Ta/N co-substituted polar orthorhombic Hf0.5Zr0.5O2, Ta at 3.12% of the cation sublattice and N at 1.56% of the anion sublattice (zero external stress, single Zr16Hf15TaO63N SQS cell, concerted ferroelectric switching via tetragonal geometry) was studied in r2SCAN (remark: the same calculation in r2SCAN+rVV10 missed its lab check; real films switch at far lower fields), where its ideal coercive field from the steepest point of the switching energy profile, forward equals 13.0 MV/cm and its homogeneous-switching coercive field from the path's steepest slope, backward equals 14.5 MV/cm.
Within PBEsol, Y–Ti co-doped polar o-phase HfO2 (Pca2_1) with Y on 6.25% and Ti on 3.12% of cation sites, compensated by vacancies on 1.56% of O sites (zero external stress, single Hf29Y2TiO63 SQS cell, concerted ferroelectric switching via tetragonal geometry) (remark: the same calculation in r2SCAN+rVV10 missed its lab check; the tetragonal structure is distorted; real films switch at far lower fields) is found to have an ideal coercive field from the steepest point of the switching energy profile, forward of 13.3 MV/cm and a homogeneous-switching coercive field from the path's steepest slope, backward of 17.0 MV/cm.
polar orthorhombic (Pca21) HfO2 with Ba on 3.12% of the cation sites and compensating vacancies on 1.56% of the O sites ((111) film at 0% biaxial strain, one quasi-random Hf31BaO63 cell, uniform polarization reversal with the polar and spacer layers swapping roles) was studied in PBEsol (remark: the same calculation in r2SCAN+rVV10 missed its lab check; another path to the same state is lower; real films switch at far lower fields), where its ideal coercive field from the steepest point of the switching energy profile, forward equals 14.3 MV/cm and its homogeneous-switching coercive field from the path's steepest slope, backward equals 10.8 MV/cm.
Within LDA, polar orthorhombic (Pca21) Hf0.5Zr0.5O2 with Ti on 6.25% of the cation sites ((111) film at -3% biaxial strain, one quasi-random Hf15Zr15Ti2O64 cell, uniform polarization reversal with the polar and spacer layers swapping roles) (remark: the same calculation in r2SCAN+rVV10 missed its lab check; real films switch at far lower fields) is found to have an ideal coercive field from the steepest point of the switching energy profile, forward of 9.1 MV/cm and a homogeneous-switching coercive field from the path's steepest slope, backward of 9.2 MV/cm.
Within PBEsol, polar orthorhombic Hf0.5Zr0.5O2 with Si substituting for 6.25% of the cations ((111) layer under equibiaxial strain of 0%, one Hf15Zr15Si2O64 special quasi-random cell, domain-wall-free switching through Pbcm with oxygen displaced across the cation layers) (remark: the same calculation in r2SCAN+rVV10 missed its lab check; real films switch at far lower fields) is found to have an ideal coercive field from the steepest point of the switching energy profile, forward of 18.0 MV/cm and a homogeneous-switching coercive field from the path's steepest slope, backward of 19.7 MV/cm.
Within PBEsol, wurtzite ZnO with Mg on 66.7% of the cation sites ((0001) film at -1% biaxial strain, one quasi-random Mg32Zn16O48 cell, uniform polarization reversal through the layered hexagonal structure) (remark: the same calculation in r2SCAN+rVV10 missed its lab check; real films switch at far lower fields) is found to have an ideal coercive field from the steepest point of the switching energy profile, forward of 24.8 MV/cm and a homogeneous-switching coercive field from the path's steepest slope, backward of 24.9 MV/cm.
wurtzite Al0.67Sc0.33N with Ca on 6.25% of the cation sites and compensating vacancies on 2.08% of the N sites (unstressed, one Al29Sc16Ca3N47 SQS, uniform polarity inversion across the flat-layer hexagonal state) was studied in r2SCAN+rVV10 (remark: this method missed its lab check; real films switch at far lower fields), where its ideal coercive field from the steepest point of the switching energy profile, forward equals 13.7 MV/cm and its homogeneous-switching coercive field from the path's steepest slope, backward equals 9.1 MV/cm.
Al–Ti co-doped polar o-phase Hf0.5Zr0.5O2 (Pca2_1) with Al on 12.5% and Ti on 6.25% of cation sites, compensated by vacancies on 3.12% of O sites (σ = 0, one Hf13Zr13Al4Ti2O62 SQS supercell, coherent polarization reversal with polar/spacer layer exchange) was studied in r2SCAN (remark: the same calculation in r2SCAN+rVV10 missed its lab check; a more distorted form of the stress-free polar phase is lower; real films switch at far lower fields), where its ideal coercive field from the steepest point of the switching energy profile, forward equals 13.1 MV/cm and its homogeneous-switching coercive field from the path's steepest slope, backward equals 6.9 MV/cm.
wurtzite GaN with Li on 12.5% of the cation sites and Nb on 12.5% of the cation sites (stress-free, one quasi-random Ga36Li6Nb6N48 cell, uniform polarization reversal through the layered hexagonal structure) was studied in r2SCAN+rVV10 (remark: this method missed its lab check; real films switch at far lower fields), where its ideal coercive field from the steepest point of the switching energy profile, forward equals 20.9 MV/cm and its homogeneous-switching coercive field from the path's steepest slope, backward equals 20.0 MV/cm.
Within LDA, wz-Al0.67Sc0.33N with a cation-site Ga concentration of 25% (unstressed, one Al20Sc16Ga12N48 SQS, uniform polarity inversion across the flat-layer hexagonal state) (remark: the same calculation in r2SCAN+rVV10 missed its lab check; real films switch at far lower fields) is found to have an ideal coercive field from the steepest point of the switching energy profile, forward of 12.5 MV/cm and a homogeneous-switching coercive field from the path's steepest slope, backward of 13.0 MV/cm.
Within r2SCAN, polar orthorhombic Hf0.5Zr0.5O2 (space group 29) with cation-site Y at 6.25% and compensating O vacancies on 1.56% of the O sublattice ((001) thin film, in-plane biaxial strain -1%, one Hf15Zr15Y2O63 quasirandom supercell, homogeneous ferroelectric switching with the path passing through the tetragonal polymorph) (remark: the same calculation in r2SCAN+rVV10 missed its lab check; real films switch at far lower fields) is found to have an ideal coercive field from the steepest point of the switching energy profile, forward of 10.6 MV/cm and a homogeneous-switching coercive field from the path's steepest slope, backward of 7.6 MV/cm.
La–Ti co-doped polar o-phase HfO2 (Pca2_1) with La on 12.5% and Ti on 6.25% of cation sites, compensated by vacancies on 3.12% of O sites (no applied stress, one quasirandom Hf26La4Ti2O62 supercell, single-domain homogeneous reversal, Pbcm-mediated, O crossing from one side of the cation planes to the other) was studied in r2SCAN (remark: the same calculation in r2SCAN+rVV10 missed its lab check; the polar phase is strongly distorted; includes an atom's hop to another site; real films switch at far lower fields), where its ideal coercive field from the steepest point of the switching energy profile, forward equals 24.0 MV/cm and its homogeneous-switching coercive field from the path's steepest slope, backward equals 15.8 MV/cm.
Within r2SCAN+rVV10, polar orthorhombic (Pca21) HfO2 with Mg on 3.12% of the cation sites and compensating vacancies on 1.56% of the O sites ((111) film at -3% biaxial strain, one quasi-random Hf31MgO63 cell, uniform polarization reversal with the polar and spacer layers swapping roles) (remark: this method missed its lab check; real films switch at far lower fields) is found to have an ideal coercive field from the steepest point of the switching energy profile, forward of 10.6 MV/cm and a homogeneous-switching coercive field from the path's steepest slope, backward of 5.7 MV/cm.
polar orthorhombic Hf0.5Zr0.5O2 (space group 29) with cation-site Ca at 6.25% and compensating O vacancies on 3.12% of the O sublattice (no applied stress, one quasirandom Hf15Zr15Ca2O62 supercell, single-domain homogeneous reversal, Pbcm-mediated, O crossing from one side of the cation planes to the other) was studied in LDA (remark: the same calculation in r2SCAN+rVV10 missed its lab check; real films switch at far lower fields), where its ideal coercive field from the steepest point of the switching energy profile, forward equals 18.5 MV/cm and its homogeneous-switching coercive field from the path's steepest slope, backward equals 18.6 MV/cm.
Within PBEsol, Pca2₁ HfO2 (film orientation (101), biaxial strain -2%, switching mode uniform, path with polar and spacer layers exchanged) (remark: the same calculation in r2SCAN+rVV10 missed its lab check; real films switch at far lower fields) is found to have an ideal coercive field from the steepest point of the switching energy profile, forward of 11.3 MV/cm and a homogeneous-switching coercive field from the path's steepest slope, backward of 11.3 MV/cm.
Within PBEsol, polar orthorhombic (Pca21) ZrO2 with Gd on 6.25% of the cation sites and compensating vacancies on 1.56% of the O sites ((111) film at -2% biaxial strain, one quasi-random Zr30Gd2O63 cell, uniform polarization reversal with the polar and spacer layers swapping roles) (remark: the same calculation in r2SCAN+rVV10 missed its lab check; the polar phase is strongly distorted; real films switch at far lower fields) is found to have an ideal coercive field from the steepest point of the switching energy profile, forward of 4.9 MV/cm and a homogeneous-switching coercive field from the path's steepest slope, backward of 3.7 MV/cm.